At the r2SCAN meta-GGA level, Hf₂Nb₂Al₃ [P6/mmm] shows an average volume per atom of 17.9 Å³/atom. At the PET-MAD-S 1.6 (machine-learned potential) level, In₂GaAsBi₂ [I-4m2] (same cell size and shape as In₂GaAsSb₂) (remark: without LO-TO splitting) shows a top zone-centre optical mode of 213 1/cm. At the SevenNet-0+D3(BJ) (machine-learned potential) level, AlBN2 [P-4m2] (at 2.5 GPa) shows an average volume per atom of 7.9 Å³/atom. At the r2SCAN meta-GGA level, Ta₂Au [I4/mcm] shows a D(E) averaged from about 0.2 eV below to about 0.2 eV above EF of 0.667 states/eV per atom, an isotropically averaged Drude plasma energy of 3.542 eV, an in-plane Drude plasma frequency of 3.079 eV, a Drude ħω_p (c-axis component) of 4.321 eV, a mean ρ0 × λ over crystal directions of 16.67 10⁻¹⁶ Ω m² and an in-plane ρλ product of 21.21 10⁻¹⁶ Ω m². According to r2SCAN meta-GGA, Pt₄Pd₃Si [I4/mmm] has a lowest optical-branch frequency at the BZ center (negative for an imaginary mode) of 70.07 1/cm. According to r2SCAN meta-GGA, In₄GaN₅ [I-4] has an average volume per atom of 14.7 Å³/atom. According to r2SCAN meta-GGA, Mg₂InN [P6₃/mmc] has an average volume per atom of 17.0 Å³/atom. At the HSE06 hybrid DFT level, Ti₂SiC [P4/mmm] shows a calculated VBM–CBM gap of 0.00 eV. At the r2SCAN+D4 level, SrCaO₂ [P4/mmm] shows an average volume per atom of 15.5 Å³/atom. According to r2SCAN meta-GGA, Ba3CaFe2Se9 [P3m1] (remark: not the ground state) has a D(E) averaged from about 0.4 eV below to about 0.4 eV above EF of 0.493 states/eV per atom and a largest atomic spin magnetic moment of 3.472 μ_B. According to DFT (PBEsol), MnNbAl [P6₃/mmc] has a spin polarization P close to the Fermi level of -22.78 %, a shear modulus (VRH average) of 62.97 GPa, a VRH Young's modulus of 165.8 GPa, an elastic stiffness c11 of 257.1 GPa, an elastic stiffness c12 of 122.4 GPa and an elastic stiffness c13 of 78.68 GPa. According to GW (G₀W₀@HSE06), MgCdS₂ [R3m] (+0.5% strain applied along the [0001] axis) has a calculated VBM–CBM gap of 3.53 eV.